compound, space group, system, method, remark, result, experimental value
Cs2PdI6, Fm-3m, "ε = +2% along [110], all other strain components zero", MACE-MPA-0 (machine-learned potential), -, lowest optical-branch frequency at the BZ center (negative for an imaginary mode) 20.49 cm^-1, -
tetragonal lead(II) titanate, P4mm, "ε = +1.6% along [110], all other strain components zero", PBEsol, -, mean distance to the closest neighbouring atom 2.003 Å; minimum first-shell distance around Ti 1.770 Å; maximum first-shell Ti–neighbour separation r_max 1.983 Å, -
Ba4Se3S, Pm-3m, -, LAK, -, G_H 23.87 GPa; Young's modulus E in the Hill approximation 59.89 GPa; elastic constant C11 90.06 GPa; elastic constant C12 15.90 GPa; elastic constant C44 17.65 GPa, -
CuAl3, P4/mmm, -, EAM (force field), -, bulk elastic modulus 95 GPa, -
GaAl5N4As2, P3m1, under biaxial strain of +1.5% in the (0001) plane, PBE, -, average volume per atom 14.7 A^3/atom, -
HfSSe, P3m1, under biaxial strain of +1% in the (0001) plane, PBE0@PBE, -, calculated smallest direct gap 3.254 eV, -
V2H, I41/amd, "-3% biaxial strain in the (001) plane, other dimensions held", LAK, -, calculated VBM–CBM gap 0.00 eV, "unstrained VH0.5 (alloy): band gap = 0 eV (a metal, no gap)"
PdAuSn4Sb4, C222, -, PBE, -, average volume per atom 26.6 A^3/atom, -
ZrGeSi2O8, C2, -, r²SCAN, -, average volume per atom 16.3 A^3/atom, -
Mg2ZrGeO6, R3, -, LAK, doubtful, hole effective mass (harmonic mean over directions) 1.775 m₀, -
Nb3Te4, P6_3/m, -1% uniaxial deformation along [1-100], r²SCAN, -, calculated VBM–CBM gap 0.00 eV, "unstrained Nb3Te4 (Nb3Te4 type, P63/m): band gap = 0 eV (a metal, no gap)"
NbV2MoS6, R3, -, PBE, -, mean density of states in a window of roughly ±0.2 eV centred on E_F 0.620 states/eV per atom; spin polarization ratio near the Fermi energy 17.76 %; largest local spin magnetic moment μ_spin 0.715 μB, -
MgHg5S6, Cm, -, B3LYP+D3(BJ), -, calculated smallest direct gap 1.103 eV, -
Fe4SeTe3, P-6m2, -, PET-OMat-S (machine-learned potential), without LO-TO splitting, maximum zone-center phonon frequency (no LO-TO splitting) 183 cm^-1, -
Dy3Co11B4, P6/mmm, -, PBE, -, unit cell dimension a 5.024 Å; c-axis lattice parameter 9.724 Å, "a = 5.043 Å (Ce3Co11B4 type, 298 K)"
cobaltous chloride (CoCl2), -, "atomically thin sheet, +1% uniaxial strain along the shortest lattice vector", r²SCAN, -, largest local spin magnetic moment μ_spin 2.633 μB, -